Calculated properties

With r2SCAN+rVV10, we obtain for monoclinic La6GeAs3P2 in C2/m, #12 an average imaginary part of the interband relative permittivity (800–2500 nm) of 12.
With DFT (r2SCAN), we obtain for orthorhombic Ni4La3As4 in Immm, #71 an average imaginary part of the interband relative permittivity (800–2500 nm) of 28.
Calculations on tetragonal Ni2N in P4/mmm, #123 with DFT (r2SCAN) yield an average imaginary part of the interband relative permittivity (800–2500 nm) of 23.
With DFT (r2SCAN), we obtain for HfPt2Zn2 in Fddd an average imaginary part of the interband relative permittivity (800–2500 nm) of 29.
With DFT (r2SCAN), we obtain for rhombohedral PdRh3Sc4 in R-3m, #166 an average imaginary part of the interband relative permittivity (800–2500 nm) of 26.
With DFT (r2SCAN), we obtain for Ta3AuC2 in P63/mmc an average imaginary part of the interband relative permittivity (800–2500 nm) of 50.
Calculations on tetragonal GaRu5Ti2B2 in P4/mbm, #127 with DFT (r2SCAN) yield an average imaginary part of the interband relative permittivity (800–2500 nm) of 26.
Calculations on tetragonal In2PtRh in P4/mmm, #123 with DFT (r2SCAN) yield an average imaginary part of the interband relative permittivity (800–2500 nm) of 13.
With DFT (r2SCAN), we obtain for tetragonal BiZnPt5 in P4/mmm, #123 an average imaginary part of the interband relative permittivity (800–2500 nm) of 59.
With DFT (r2SCAN), we obtain for tetragonal Pt2Sc in I4_1/amd, #141 an average imaginary part of the interband relative permittivity (800–2500 nm) of 24.
Calculations on Zr3CTe3 in P21/m with DFT (r2SCAN) yield an average imaginary part of the interband relative permittivity (800–2500 nm) of 15.
With DFT (r2SCAN), we obtain for orthorhombic In2Pt3Rh in Pmc2_1, #26 an average imaginary part of the interband relative permittivity (800–2500 nm) of 52.